At the r2SCAN+rVV10 level, initially bare C-type (bixbyite) In2O3(111) after HCl adsorption to a surface coverage of 6.8 per square nanometer (cell area 1.78 nm²) (remark: a rebuilt layer, which a real surface needn't reach; from a provisional projection) shows an ICOHP(Cl-In), mean for added Cl bonded to 1 In of -5.43 eV and a mean chlorine–indium bond order (ICOBI) for added chlorine bound to 1 In of 0.78.